Calculated properties

crystal; space group; system; method; surface formation energy [J m-2]
Au4Pb3; No. 63; (114) surface; r²SCAN; 0.55
SrLu2S4; No. 62; (001) surface; r²SCAN; 0.74